We ran DFT-r2SCAN on Mg6ZnBi (Amm2) and found that its states at Fermi level with spin-orbit coupling is 0.35 per eV per atom.